Compound  Case  Method  Remark  Thermochemical threshold at 0 K [eV]
gas-phase dissociative ionization e⁻ + CuCl(SMe2) → Cu(SMe2) + Cl⁺ + 2 e⁻  -  CCSD(T)//ωB97X-D3(BJ)  not checked against measurements  17.98
gas-phase ion-pair formation e⁻ + SiH3(iPr-amd) → SiH2(iPr-amd)⁺ + H⁻ + e⁻  iPr-amd: N,N'-diisopropylacetamidinato  r2SCAN-D4//ωB97X-D3(BJ)  not checked against measurements  7.20
the gas-phase dissociative ionization e⁻ + GeH(CF3) → GeH⁺ + CF3 + 2 e⁻  -  CCSD(T)//ωB97X-D3(BJ)  not checked against measurements  10.48
gas-phase dissociative electron attachment e⁻ + NbCl4(SMe) → NbCl3(SMe) + Cl⁻  -  r2SCAN-D4//ωB97X-D3(BJ)  not checked against measurements  -0.46
GaCl(OH) + Cl⁺ + 2e⁻ channel in the electron ionization of gas-phase GaCl2(OH)  -  PBE0-D3(BJ)//ωB97X-D3(BJ)  not checked against measurements  17.10
the gas-phase dissociative electron attachment e⁻ + SbCl3(NH3) → SbCl2(NH3) + Cl⁻  -  PBE0-D3(BJ)//ωB97X-D3(BJ)  not checked against measurements  -0.07
the gas-phase dissociative ionization e⁻ + MgCl(NHMe) → MgCl⁺ + NHMe + 2 e⁻  -  B2GP-PLYP-D3(BJ)//ωB97X-D3(BJ)  not checked against measurements  10.85
In(OH)2 + F⁺ + 2e⁻ channel in the electron ionization of gas-phase InF(OH)2  -  ωB97M-V//ωB97X-D3(BJ)  not checked against measurements  22.03
the gas-phase dissociative ionization e⁻ + IrF(NH2) → Ir(NH2) + F⁺ + 2 e⁻  -  PBE0-D3(BJ)//ωB97X-D3(BJ)  not checked against measurements; a ground state's spin is unsure  22.07
gas-phase electron-impact dissociative ionization Mo(NH2)3 + e⁻ → NH2⁺ + Mo(NH2)2 + 2e⁻  -  CCSD(T)//ωB97X-D3(BJ)  not checked against measurements  14.71
gas-phase ion-pair formation e⁻ + CdMe2 → CdMe⁺ + CH3⁻ + e⁻  -  B2GP-PLYP-D3(BJ)//ωB97X-D3(BJ)  not checked against measurements  9.66
AsF2⁺ + O + 2e⁻ channel in electron ionization of gaseous AsOF2  -  CCSD(T)//ωB97X-D3(BJ)  not checked against measurements  12.42